rhombohedral RaNiCl6 (No. 166)
functional: BEEF-vdW
theoretical smallest direct gap: 0.194 eV

trigonal Ba3ScAl2O9 (No. 164)
functional: CHGNet 0.3.0 (machine-learned potential)
volume: 13.4 Å³/atom

CsNaGeF6 (P312)
functional: DFT-PBEsol
volume: 18.9 Å³/atom

Ti3MoSi4C8 (R3m), at 6 GPa
functional: DFT-PBEsol
volume: 11.2 Å³/atom

MnPt9Au2 (P4/mmm), -1.5% biaxial strain in the (100) plane
functional: r2SCAN+SOC
theoretical band gap: 0.00 eV

tetragonal Nb3Mo2Cu (No. 123)
functional: DFT (LDA)
density of states within about 0.2 eV of the Fermi level: 0.784 states/eV per atom

Hg3Mg5S7Se (P3m1), -2% biaxial strain in the (0001) plane
functional: DFT-PBEsol
hole mass (harmonic mean over directions): 0.388 m_e
energy relative to the unstrained cell: 5.662 meV/atom
mean in-plane stress, positive in tension: -1.858 GPa

rhombohedral Mg2CdZn4O7 (No. 160), -3% uniaxial strain along [0001]
functional: DFT-PBEsol
hole mass (harmonic mean over directions): 0.542 m_e
energy relative to the unstrained cell: 6.121 meV/atom
uniaxial stress, positive in tension: -4.970 GPa